## Ge2Si3C3 (Pm), B substituting for C (site 1 of 3), 1-in-12 replacement
HSE06 results
substitution energy: -1.0 eV

## Zn2CuPt9 (P4/mmm), Ga substituting for Zn, 1-in-8 replacement
r2SCAN+SOC results
remark: doubtful: it includes the strain energy of another functional's geometry
substitution energy: -0.2 eV

## BiTl2YS4 (P2/m), Zr substituting for Bi, 1-in-4 replacement
r2SCAN+rVV10+SOC results
substitution energy: -3.7 eV

## Ti2SiMoC4 (P3m1), Ga substituting for Si (site 1 of 2), 1-in-6 replacement
r2SCAN+rVV10 results
remark: doubtful: it includes the strain energy of another functional's geometry
substitution energy: 0.6 eV

## ZnRuBa2N (P4/mmm), C substituting for N, 1-in-6 replacement
r2SCAN results
substitution energy: 2.0 eV

## SnPt3S5Te3 (P1), Se substituting for Te (site 3 of 3), 1 in 6
r2SCAN+D3(BJ) results
remark: doubtful: it includes the strain energy of another functional's geometry
substitution energy: -0.2 eV

## Ir7Ti (Fm-3m), Au substituting for Ir (next to 10 Ir and 2 Ti), 1-in-28 replacement
r2SCAN results
substitution energy: 1.3 eV

## KNbO3 (potassium niobium oxide) (Amm2), Se substituting for Nb, 1-in-6 replacement
PBEsol results
remark: doubtful: the cell isn't fully relaxed
substitution energy: 8.7 eV

## InNbO4 (C2/m), Cd substituting for In, 1 in 6
PBEsol results
substitution energy: 3.1 eV

## CuScMg2 (C2/m), Li substituting for Mg (12-fold site), 1-in-16 replacement
PBEsol results
substitution energy: 0.3 eV

## Ni3Ir3Zr2 (Pmmm), Co substituting for Ni (next to 6 Ir, 2 Ni and 4 Zr), 1-in-12 replacement
PET-OMat-S (machine-learned potential) results
substitution energy: 0.4 eV

## Sn3In5 (P4/mmm), Si substituting for In (site 1 of 3), 1-in-20 replacement
LDA results
remark: doubtful: it includes the strain energy of another functional's geometry
substitution energy: 0.9 eV

## ordered Hf0.6Ti0.4C (C2/m), Ag substituting for Ti, 1-in-6 replacement
OFR2 results
remark: doubtful: it includes the strain energy of another functional's geometry
substitution energy: 6.8 eV

## Cd6S5Se (R3), Zn substituting for Cd (site 1 of 4), 1-in-12 replacement
MACE-MPA-0 (machine-learned potential) results
substitution energy: -0.2 eV

## Ti4W4C5 (R3m), Hf substituting for Ti (3-fold site), 1 in 8
PBEsol results
substitution energy: 0.2 eV

## CoWGe (P31m), As substituting for Ge (9-fold site), 1-in-9 replacement
optB88-vdW results
remark: doubtful: it includes the strain energy of another functional's geometry
substitution energy: -0.3 eV

## AlPt5 (Cmmm), Au substituting for Pt (site 1 of 3), 1-in-30 replacement
r2SCAN+rVV10 results
remark: doubtful: it includes the strain energy of another functional's geometry
substitution energy: 0.6 eV

## TaCrCa2O6 (C2/m), Ti substituting for Cr, 1-in-4 replacement
r2SCAN results
remark: not the ground state; doubtful
substitution energy: -1.6 eV

## Au3Cu (Pm-3m), Hf substituting for Au, 1 in 24
PET-MAD-S 1.6 (machine-learned potential) results
substitution energy: -1.2 eV

## Nb2Fe3Co (R-3m), Au substituting for Co, 1 in 4
r2SCAN+rVV10 results
substitution energy: 0.8 eV

## Cd2BeO3 (Cmc21), Zn substituting for Cd, 1-in-16 replacement
PET-OMAD-S+D3(BJ) (machine-learned potential) results
substitution energy: -0.7 eV

## VTaO5 (Pnma), Pd substituting for vanadium, 1-in-4 replacement
r2SCAN+rVV10 results
remark: doubtful: it includes the strain energy of another functional's geometry
substitution energy: 11.6 eV

## Hg3Se2Cl2 (I213), As substituting for Se, 1 in 8
PBEsol results
substitution energy: 1.5 eV

## Ti2AlN (P63/mmc), Mg substituting for Al, 1 in 8
PBEsol results
substitution energy: 1.2 eV